triclinic LaGa3O3 in P1, no. 1 by r2SCAN meta-GGA -> volume 17.0 A^3/atom
hexagonal Ni2VGe in P6_3/mmc, no. 194, double counting: fixed, bands: r2scan, kelvin: 600 by r2SCAN+DMFT at 600 K with a fixed double counting -> percentage of magnetic-ion-derived states at the poorer edge of the DMFT gap Eg, reported as 0 if Eg is zero or set by a wide band 0.00 %
monoclinic Hf2TeO6 in P2_1/c, no. 14 by r2SCAN+rVV10 -> theoretical density 8.81 g/cc, energy above the convex hull of competing phases 56 meV/atom, cohesive energy 6.56 eV per atom
orthorhombic BaCaSi in Pnma, no. 62 by LAK -> volume 33.3 A^3/atom
delafossite AgAlO2 in R-3m, no. 166 by the RPA on formation and cohesion (on r2SCAN's orbitals) -> ACFDT-RPA formation energy -2.22 eV per atom, E_coh (RPA) 4.93 eV per atom
orthorhombic TlFeO(CO3) in Pca2_1, no. 29 by r2SCAN+U -> maximum magnetic moment on an individual atom 3.76 μB, volume magnetization μ0M 0.00 T, min(E_non-FM) − EFM -227 meV per magnetic atom
tetragonal Be4P2S in I-4m2, no. 119 by r2SCAN+rVV10 -> volume 13.4 A^3/atom
tetragonal CeY2H6 in I4/mmm, no. 139 by r2SCAN meta-GGA -> volume 12.6 A^3/atom